formula, symmetry, functional, remark, LuSi2NbO8–LuSi2TaO8 mixing energy (I-4m2 endmembers as reference) [meV per atom]
tetragonal ordered LuSi2Ta0.5Nb0.5O8, P-4m2, GGA-PBE, doubtful: it includes the strain energy of another functional's geometry, -0.003